Calculated properties

Calculations on MoTeSe [P321] with rev-vdW-DF2 yield a total magnetic moment per atom of 0.00 μ_B/atom.
Calculations on NiZr7Te14 [P3] with DFT (r2SCAN) yield a total magnetic moment per atom of 0.00 μ_B/atom.
Calculations on the (201) surface plane of Eu2Te4O11 [C2/c] with DFT (r2SCAN) (remark: may be polar) yield an E_surf of 0.55 J/m2.
With DD-RSH-CAM with spin-orbit coupling, we obtain for chalcopyrite GaAlAs2 a computed band gap of 2.03 eV.